Computed values

[r²SCAN] BaSr2Cl6 (P-3m1): total magnetic moment per atom = 0.00 Bohr magnetons per atom
[r²SCAN] H3Mn5Si5Zr5 (Pmmn, no. 59): total magnetic moment per atom = 0.00 Bohr magnetons per atom
[HSE06] sodium tetrahydroxocuprate (P21/c, no. 14): calculated bandgap energy = 4.16 eV
[r²SCAN] Ba3Fe2NiO9 (P63/mmc, no. 194): largest site-resolved magnetic moment = 2.34 μ_B, μ_0M_s = 0.00 T, magnetic energy difference ΔE = E_other − EFM (lowest-energy other order) = -9 meV per magnetic atom
[r2SCAN+rVV10] BaMnSb2 (I4/mmm): ρ_calc = 5.96 g/cm3, E_coh = 3.63 eV per atom, DOS(EF) = 0.12 per eV per atom
[r²SCAN] AlC18Lu10Mn12 (I-43m, no. 217): V/N = 12.0 Å³/atom
[PET-OMat, quasi-harmonic to first order (on a structure that the potential relaxed and DFT didn't)] CaF6Rb2V (Fm-3m, no. 225): αL (directional avg., 300 K, ML potential) = 15.9 10⁻⁶/K, MLIP-predicted mean CLTE, 300 K to 1000 K = 17.4 10⁻⁶/K, thermodynamic Grüneisen parameter at room temperature computed with a machine-learned interatomic potential = 1.15, a-axis CTE at room temperature (MLIP) = 15.9 10⁻⁶/K, MLIP-predicted axial thermal expansion coefficient αb at room temperature = 15.9 10⁻⁶/K, αc (300 K, MLIP) = 15.9 10⁻⁶/K
[r²SCAN] BaCu2O3 (I41/amd, no. 141): spin polarisation of the current along its most favourable direction = 0.0 %, maximal altermagnetic spin-splitting energy = 0.00 eV, avg. altermagnetic splitting ΔE_avg = 0.000 eV, energy by which the lowest altermagnetic ordering is favored over its best non-AM competitor = -8.8 meV per magnetic atom